Simulation summary

According to PBEsol, V3Mo5 [Im-3m, cubic] (remark: without LO-TO splitting) has a highest phonon wavenumber at q = 0 (without LO–TO splitting) of 298 cm-1.